{"compound": "triclinic Cu1 O6 Tb3", "space_group": "P-1", "system": "gap: HSE06, wavelength: 207, period: 100, width: 30, height: 150", "method": "r²SCAN+U with the gap of HSE06, with independent particles", "real part of the film's complex refractive index at 207 nm": 1.86, "thin-film extinction coefficient (k) at λ = 207 nm": 0.61}